DFT results

r2SCAN meta-GGA gives the (001) surface of tetragonal ScVP in P4/nmm (terminated by Sc over P) an E_surf of 1.49 J m-2.

r2SCAN with HSE06 band edges gives a nitrogen dopant on a sulfur site in tetragonal AgGaS2 (in the growth that favours it most) a formation energy in the +2 charge state with the Fermi level at the valence band maximum of 3.47 eV, a formation energy in the +1 charge state with the Fermi level at the valence band maximum of 3.62 eV, a formation energy in the 0 charge state with the Fermi level at the valence band maximum of 2.81 eV and a formation energy in the -1 charge state with the Fermi level at the valence band maximum of 3.52 eV.

r2SCAN with HSE06 band edges predicts that a zinc monovacancy in tetragonal ordered Mg0.25Zn0.75Se in I-42m (site 4d at 0 0.5 0.25) (remark: further charges may be stable) has a FWHM at room temperature of the luminescence from electron capture by a centre of charge -1 of 0.36 eV.

r2SCAN meta-GGA predicts that the (001) surface of tetragonal Au2AgAl in P4/mmm (terminated by half a layer of Ag over Au) has a displacement of surface silver atoms away from the middle of the slab of -0.27 Å.